TiZrSr₂O₆ in P4/mmm, under 5 GPa pressure; PBE0; calculated bandgap energy: 4.61 eV